optB88-vdW gives AlTaPt2 in Pmm2 (remark: doubtful: it includes the strain energy of another functional's geometry) a formation enthalpy of -0.73 eV per atom.

WC predicts that CdZnSe2 in Cm has an average volume per atom of 25.5 Å3/atom.

HSE06 predicts that SiTe2 in I-42d has a calculated bandgap of 1.75 eV.

HSE06+BSE gives Rb2TeO3 in P321 (+1.5% biaxial strain in the (0001) plane, other dimensions held) a binding energy of the first direct exciton of 1.865 eV, an E_opt (first bright exciton) of 3.374 eV and a refractive index at λ = 589 nm from the Bethe–Salpeter equation of 1.817.

MACE-MPA-0 (machine-learned potential) predicts that SrMg2Sn2 in I4/mmm (+2.4% uniaxial strain along [110]) has an average volume per atom of 28.5 Å3/atom.

PBEsol predicts that HfNbAl4 in F-43m has an electrical resistivity at 300 K of 20.5 uOhm cm.

GW (G₀W₀@r2SCAN) predicts that SbSe2S3F in P1 (on the lattice of AsSe2S3F) has a calculated bandgap of 1.47 eV.

PBEsol predicts that CsNa2BiBr6 in R3 (-1.2% biaxial strain in the (0001) plane) has a lowest q = 0 optical phonon frequency ν_opt (minus sign if imaginary) of 29.81 cm-1, a direction-averaged optical dielectric constant of 3.521, a n∞ (orientational average) of 1.876 and a birefringence (ne − no) of -0.010.

SCAN+rVV10 gives β-CsSiH3 a formation enthalpy of -0.23 eV per atom.

r2SCAN+rVV10 gives Y3B2 in R-3m an average volume per atom of 23.0 Å3/atom.

HSE06 gives Zr2Sn in I4/mmm (remark: without LO-TO splitting) a maximum zone-center phonon frequency (no LO-TO splitting) of 214 cm-1.

r2SCAN gives K2O in Pnma a harmonic average of the effective mass of holes over crystal directions of 3.240 m_0.